DFT results

## orthorhombic AlNbO3 (No. 29)
r²SCAN results
density: 5.11 g/cm³
cohesive energy: 6.62 eV/atom

## rhombohedral TlYS2 (No. 166), carriers: holes
full matrix elements in PBEsol, on HSE06's bands results
hole mobility from full matrix elements: 78 cm²/(V s)

## trigonal Ag2Mg2CdTe4 (No. 164)
r2SCAN+rVV10 results
net magnetic moment: 0.0 μB per atom

## LiSc2Ag (F-43m)
r²SCAN results
shear modulus: 24 GPa
Young's modulus: 62 GPa